DFT results

compound & symmetry & system & theory & remark & effective mass of electrons [m_0] \\
\hline
KTl2F7 & Cmmm & - & PBEsol & - & 0.41 \\
Ag2AlGaSSe3 & P1 & - & r2SCAN & - & 0.16 \\
Mg$_3$Sn$_5$O$_8$ & Cmm2 & - & r²SCAN+rVV10 & - & 0.55 \\
Ba$_2$CN$_2$BrCl & P1 & - & PBEsol & doubtful: it relaxed to a cell whose proportions differ from the given one's by over 8% & 0.45 \\
Ag$_2$HgSiS$_4$ & I$\bar{4}$2m & - & HLE17 & - & 0.25 \\
Zn4AlIn3N4O4 & P1 & - & PBEsol & - & 0.10 \\
GeAs$_2$Te$_4$ & R$\bar{3}$m & sheet, thickness of 2 layers & r2SCAN & - & 0.05 \\
Al$_3$PAs$_2$ & P6$_3$mc & - & mBEEF & - & 0.37 \\
MgAg2SiTe4 & I-42m & - & r²SCAN+D4 & - & 0.15 \\
ordered BaS$_{0.2}$Se$_{0.8}$ & Immm & - & GAM & doubtful & 0.45 \\
CsRb4I5 & R-3m & - & SG4 & - & 0.35 \\
MgMn2F6 & R-3 & - & TM & - & 0.57 \\
ordered IrI2.5Br0.5 & Cm & - & rev-vdW-DF2 & - & 0.87 \\
WSSe & Pnma & sheet, thickness of 2 layers & r²SCAN+D3(BJ) & doubtful & 0.63 \\
ordered WS$_{1.5}$Te$_{0.5}$ & P2/m & - & LDA & - & 0.53 \\
CrAlSe$_3$ & P2$_1$/m & - & r²SCAN+rVV10 & doubtful & 1.51 \\